Computed values

Formula, Space group, Method, Shear modulus G [GPa], E-modulus [GPa]
trigonal Rh₆Na₁₁KF₃₆, "P3, #143", r²SCAN, 19, 47
hexagonal NbNaO₂, "P6₃/mmc, #194", r²SCAN, 112, 273
cubic Ni₃Hf, "Pm3̄m, #221", r²SCAN, 92, 239
trigonal AuBeF₇, "P3, #143", r2SCAN+rVV10, 9, 24
triclinic Sn₈Zn₈Mg₈Ge₈AsN₃₁, "P1, #1", r²SCAN, 77, 198
Ti2TaN3, P-3m1, r²SCAN, 174, 439
triclinic MnAs₄O₇, "P1, #1", r2SCAN+U, 8, 20
tetragonal WScBaKO₆, "P4/nmm, #129", r²SCAN, 96, 240
TiTaMo4, Cmmm, r²SCAN, 106, 275
HfTa3SiB3O16, P-4m2, r²SCAN, 150, 384
K2SrAl4Si4, I4/mmm, r²SCAN, 22, 53
rhombohedral HfSc₃C₂, "R3̄m, #166", r²SCAN, 64, 159